Simulation summary

With DD-RSH-CAM, we obtain for Rh_Ta in ferroelectric LiTaO3 (R3c, no. 161) a d_NN(Rh–O) at q = -4 of 2.21 angstrom and a displacement of Rh from the lattice site in charge state -4 of 0.02 angstrom.
With DD-RSH-CAM, we obtain for Rh on Zr's site in HfZrO4 (P-1) (an ordered alloy) (remark: this charge state isn't settled) a d_NN(Rh–O) at q = 0 of 1.90 angstrom, a displacement of Rh from the lattice site in charge state 0 of 0.24 angstrom, a d_NN(Rh–O) at q = -1 of 1.96 angstrom, a displacement of Rh from the lattice site in charge state -1 of 0.29 angstrom, a d_NN(Rh–O) at q = -2 of 2.00 angstrom and a displacement of Rh from the lattice site in charge state -2 of 0.33 angstrom.